Q: What does HSE06 on r2SCAN geometries give for an O atom (bonded to 1 Ga and 3 Zn; to 1 Ga and 2 Zn without the defect; 3.42 Å from the defect) at an O vacancy (charge +2; the missing O was bonded to 1 Ga and 2 Zn; nearest metals Zn at 1.7 Å, Ga at 2.6 Å, Zn at 3.1 Å, Zn at 3.2 Å and Ga at 3.3 Å) in gallium zinc oxide (amorphous, 1 Ga per 2 Zn) (remark: such values missed their lab check; a learned potential made the glass; the sign means little, as η is near 1)?
A: The electric quadrupole coupling constant C_Q of the O-17 nucleus is -3.52 MHz.

Q: What does HSE06 on r2SCAN geometries give for an O atom (bonded to 1 Ga and 2 Zn; to 1 In, 1 Ga and 2 Zn without the defect; 3.24 Å from the defect) at interstitial H (charge -1; as a hydroxyl; nearest metals Ga at 2.4 Å, Zn at 2.6 Å, In at 3.0 Å, Ga at 3.1 Å and Ga at 3.5 Å) in amorphous mixed oxide of indium, gallium and zinc in the atomic proportions 1:2:1 (remark: such values missed their lab check; a learned potential made the glass; it may ionize in a larger cell; metals trap two of the electrons, and in HSE06 such forms are almost never as stable as charge +1)?
A: The electric quadrupole coupling constant C_Q of the O-17 nucleus is 5.89 MHz.

Task: estimate the LAK on r2SCAN geometries result for an O atom (bonded to 2 Ga and 1 Zn; 3.34 Å from the defect) at interstitial H (charge -1; as a hydroxyl; nearest metals Zn at 2.2 Å, Zn at 2.5 Å, Ga at 2.7 Å, Ga at 2.8 Å and Ga at 3.0 Å) in amorphous Ga-Zn oxide (Ga:Zn = 1:1) (remark: such values missed their lab check; a learned potential made the glass; metals trap two of the electrons; the sign means little, as η is near 1).
Answer: electric quadrupole coupling constant C_Q of the O-17 nucleus -3.70 MHz

Q: What does r²SCAN give for an O atom (bonded to 3 In and 1 Zn; 2.90 Å from the defect) at interstitial H (charge -1; as a hydroxyl; nearest metals Zn at 2.2 Å, In at 2.4 Å, Zn at 2.4 Å, Zn at 2.7 Å and Zn at 3.0 Å) in amorphous mixed oxide of indium, gallium and zinc in the atomic proportions 1:1:2 (remark: such values missed their lab check; a learned potential made the glass; it may ionize in a larger cell; metals trap two of the electrons, and in HSE06 such forms are almost never as stable as charge +1)?
A: The electric quadrupole coupling constant C_Q of the O-17 nucleus is -2.20 MHz and the electric field gradient asymmetry parameter is 0.34.

Q: What does HSE06 on r2SCAN geometries give for an O atom (bonded to 3 Ga and 1 Zn at 1.88 to 2.14 Å) in gallium zinc oxide (amorphous, 2 Ga per 1 Zn) (defect-free, quenched sample 4) (remark: such values missed their lab check; a learned potential made the glass)?
A: The electric quadrupole coupling constant C_Q of the O-17 nucleus is 2.63 MHz.

Q: What does HSE06 on r2SCAN geometries give for an O atom (bonded to 4 In; 3.51 Å from the defect) at interstitial H (charge +1; as a hydroxyl; nearest metals Zn at 2.4 Å, In at 2.6 Å, Zn at 2.8 Å, In at 2.9 Å and In at 2.9 Å) in indium zinc oxide (amorphous, 2 In per 1 Zn) (remark: such values missed their lab check; a learned potential made the glass)?
A: The electric quadrupole coupling constant C_Q of the O-17 nucleus is -2.15 MHz.

Q: What does r²SCAN give for an O atom (bonded to 1 In and 2 Ga at 1.83 to 2.16 Å) in amorphous mixed oxide of indium, gallium and zinc in the atomic proportions 2:3:1 (defect-free, quenched sample 3) (remark: such values missed their lab check; a learned potential made the glass)?
A: The electric quadrupole coupling constant C_Q of the O-17 nucleus is 4.79 MHz and the electric field gradient asymmetry parameter is 0.38.

Task: estimate the HSE06 on r2SCAN geometries result for an O atom (bonded to 2 In and 1 Ga; 3.38 Å from the defect) at an O vacancy with one H 2.6 Å away (charge -1; as H on metal; the missing O was bonded to 3 In; the metals nearest to the vacant site are In at 1.7 Å, In at 1.8 Å, In at 2.3 Å, In at 3.1 Å and Ga at 3.4 Å) in amorphous In-Ga-Zn oxide (In:Ga:Zn = 2:1:1) (remark: such values missed their lab check; a learned potential made the glass; it may ionize in a larger cell; metals trap two of the electrons, and in HSE06 such forms are almost never as stable as charge +1).
Answer: electric quadrupole coupling constant C_Q of the O-17 nucleus 5.21 MHz

Task: estimate the LAK on r2SCAN geometries result for an O atom (bonded to 2 In and 1 Ga; to 2 In and 2 Ga without the defect; 1.82 Å from the defect) at an O vacancy with one H 3.0 Å away (charge +1; as H on metal; the missing O was bonded to 2 In and 2 Ga; the metals nearest to the vacant site are In at 2.2 Å, Ga at 2.4 Å, Ga at 2.4 Å, In at 2.8 Å and Ga at 3.4 Å) in indium gallium oxide (amorphous, 1 In per 1 Ga) (remark: such values missed their lab check; a learned potential made the glass).
Answer: electric quadrupole coupling constant C_Q of the O-17 nucleus 5.25 MHz

Q: What does r²SCAN give for an O atom (bonded to 4 Zn; 2.92 Å from the defect) at an O vacancy with one H 2.3 Å away (charge -1; as H on metal; the missing O was bonded to 2 Ga and 1 Zn; the metals nearest to the vacant site are Ga at 1.6 Å, Ga at 1.8 Å, Zn at 2.5 Å, Zn at 2.9 Å and Zn at 3.3 Å) in gallium zinc oxide (amorphous, 1 Ga per 5 Zn) (remark: such values missed their lab check; a learned potential made the glass; metals trap two of the electrons, and in HSE06 such forms are almost never as stable as charge +1)?
A: The electric quadrupole coupling constant C_Q of the O-17 nucleus is 2.59 MHz and the electric field gradient asymmetry parameter is 0.89.

Q: What does r²SCAN give for an O atom (bonded to 1 In, 1 Ga and 2 Zn; 3.96 Å from the defect) at interstitial H (charge -1; as a hydroxyl; nearest metals Ga at 2.6 Å, Ga at 2.7 Å, In at 2.9 Å, Ga at 3.0 Å and Ga at 3.4 Å) in amorphous InGaZnO4 (remark: such values missed their lab check; a learned potential made the glass; metals trap two of the electrons, and in HSE06 such forms are almost never as stable as charge +1; includes a lasting rearrangement of the glass)?
A: The electric quadrupole coupling constant C_Q of the O-17 nucleus is 3.79 MHz and the electric field gradient asymmetry parameter is 0.89.

Q: What does HSE06 on r2SCAN geometries give for an O atom (bonded to 4 In at 2.07 to 2.36 Å) in amorphous In-Ga oxide (In:Ga = 3:1) (defect-free, quenched sample 8) (remark: such values missed their lab check; a learned potential made the glass)?
A: The electric quadrupole coupling constant C_Q of the O-17 nucleus is -1.65 MHz.

Task: estimate the HSE06 on r2SCAN geometries result for an O atom (bonded to 3 In and 1 Zn at 2.01 to 2.28 Å) in indium zinc oxide (amorphous, 5 In per 1 Zn) (defect-free, quenched sample 6) (remark: such values missed their lab check; a learned potential made the glass).
Answer: electric quadrupole coupling constant C_Q of the O-17 nucleus -1.97 MHz

Q: What does LAK on r2SCAN geometries give for an O atom (bonded to 1 In and 2 Ga; 3.05 Å from the defect) at interstitial H (charge -1; as a hydroxyl; nearest metals Zn at 2.4 Å, Ga at 2.5 Å, Zn at 2.6 Å, Ga at 2.6 Å and In at 3.1 Å) in amorphous mixed oxide of indium, gallium and zinc in the atomic proportions 1:4:1 (remark: such values missed their lab check; a learned potential made the glass; metals trap two of the electrons, and in HSE06 such forms are almost never as stable as charge +1; includes a lasting rearrangement of the glass)?
A: The electric quadrupole coupling constant C_Q of the O-17 nucleus is 4.89 MHz.

Task: estimate the LAK on r2SCAN geometries result for an O atom (bonded to 4 In; 3.81 Å from the defect) at interstitial H (charge -1; as a hydroxyl; nearest metals Ga at 2.3 Å, In at 2.5 Å, In at 2.5 Å, In at 2.8 Å and Ga at 3.1 Å) in indium gallium oxide (amorphous, 1 In per 2 Ga) (remark: such values missed their lab check; a learned potential made the glass; metals trap two of the electrons, and in HSE06 such forms are almost never as stable as charge +1; includes a lasting rearrangement of the glass).
Answer: electric quadrupole coupling constant C_Q of the O-17 nucleus -2.66 MHz

Task: estimate the LAK on r2SCAN geometries result for an O atom (bonded to 2 In and 1 Ga; to 3 In and 1 Ga without the defect; 2.63 Å from the defect) at interstitial H (charge -1; as a hydroxyl; nearest metals In at 2.6 Å, In at 2.7 Å, In at 2.8 Å, Zn at 3.2 Å and In at 3.2 Å) in amorphous mixed oxide of indium, gallium and zinc in the atomic proportions 4:1:1 (remark: such values missed their lab check; a learned potential made the glass; it may ionize in a larger cell; metals trap two of the electrons, and in HSE06 such forms are almost never as stable as charge +1).
Answer: electric quadrupole coupling constant C_Q of the O-17 nucleus 3.97 MHz

Q: What does LAK on r2SCAN geometries give for an O atom (bonded to 2 In and 1 Zn; 3.09 Å from the defect) at interstitial H (charge -1; as H on metal; nearest metals Zn at 1.7 Å, In at 2.0 Å, Zn at 2.7 Å, In at 2.8 Å and Zn at 2.9 Å) in indium zinc oxide (amorphous, 1 In per 2 Zn) (remark: such values missed their lab check; a learned potential made the glass; usually not the lowest form at this charge; includes a lasting rearrangement of the glass)?
A: The electric quadrupole coupling constant C_Q of the O-17 nucleus is 3.12 MHz.

Q: What does r²SCAN give for an O atom (bonded to 1 In and 3 Ga at 1.86 to 2.40 Å) in amorphous In-Ga oxide (In:Ga = 1:5) (defect-free, quenched sample 7) (remark: such values missed their lab check; a learned potential made the glass; the sign means little, as η is near 1)?
A: The electric quadrupole coupling constant C_Q of the O-17 nucleus is 2.54 MHz and the electric field gradient asymmetry parameter is 0.93.

Task: estimate the LAK on r2SCAN geometries result for an O atom (bonded to 2 In and 2 Zn; 3.43 Å from the defect) at an O vacancy holding one H (charge +1; as H on metal; the missing O was bonded to 3 In; nearest metals In at 2.1 Å, In at 2.2 Å, In at 2.6 Å, Ga at 2.7 Å and Ga at 3.2 Å) in amorphous mixed oxide of indium, gallium and zinc in the atomic proportions 2:1:3 (remark: such values missed their lab check; a learned potential made the glass).
Answer: electric quadrupole coupling constant C_Q of the O-17 nucleus 1.69 MHz

Q: What does r²SCAN give for an O atom (bonded to 2 In, 1 Ga and 1 Zn; 3.04 Å from the defect) at interstitial H (charge -1; as H on metal; nearest metals In at 1.8 Å, Zn at 2.7 Å, In at 2.9 Å, In at 3.3 Å and Ga at 3.3 Å) in amorphous mixed oxide of indium, gallium and zinc in the atomic proportions 10:1:1 (remark: such values missed their lab check; a learned potential made the glass; the structure isn't a minimum in HSE06; usually not the lowest form at this charge)?
A: The electric quadrupole coupling constant C_Q of the O-17 nucleus is 1.46 MHz and the electric field gradient asymmetry parameter is 0.11.

Q: What does LAK on r2SCAN geometries give for an O atom (bonded to 1 In and 2 Ga; 2.85 Å from the defect) at an O vacancy holding one H (charge +1; as H on metal; the missing O was bonded to 3 Ga; nearest metals Ga at 1.8 Å, Ga at 1.8 Å, Ga at 3.3 Å, Ga at 3.4 Å and Ga at 3.4 Å) in amorphous mixed oxide of indium, gallium and zinc in the atomic proportions 1:3:2 (remark: such values missed their lab check; a learned potential made the glass)?
A: The electric quadrupole coupling constant C_Q of the O-17 nucleus is 4.50 MHz.

Q: What does HSE06 on r2SCAN geometries give for an O atom (bonded to 1 In, 2 Ga and 1 Zn; 2.88 Å from the defect) at an O vacancy with two H 2.1 and 4.1 Å away (charge +2; as one H on metal and a hydroxyl; the missing O was bonded to 1 In and 2 Ga; the metals nearest to the vacant site are Ga at 2.4 Å, In at 2.5 Å, Ga at 2.6 Å, In at 3.2 Å and In at 3.3 Å) in amorphous In-Ga-Zn oxide (In:Ga:Zn = 3:2:1) (remark: such values missed their lab check; a learned potential made the glass; the sign means little, as η is near 1)?
A: The electric quadrupole coupling constant C_Q of the O-17 nucleus is 2.35 MHz.

Q: What does r²SCAN give for an O atom (bonded to 1 In and 3 Zn; 3.68 Å from the defect) at interstitial H (charge +1; as a hydroxyl; nearest metals Zn at 2.3 Å, Zn at 2.5 Å, In at 2.6 Å, In at 2.9 Å and Zn at 2.9 Å) in indium zinc oxide (amorphous, 1 In per 3 Zn) (remark: such values missed their lab check; a learned potential made the glass; includes a lasting rearrangement of the glass)?
A: The electric quadrupole coupling constant C_Q of the O-17 nucleus is 3.52 MHz and the electric field gradient asymmetry parameter is 0.81.

Task: estimate the HSE06 on r2SCAN geometries result for an O atom (bonded to 2 In and 2 Zn at 2.02 to 2.27 Å) in amorphous mixed oxide of indium, gallium and zinc in the atomic proportions 5:1:3 (defect-free, quenched sample 6) (remark: such values missed their lab check; a learned potential made the glass).
Answer: electric quadrupole coupling constant C_Q of the O-17 nucleus 3.42 MHz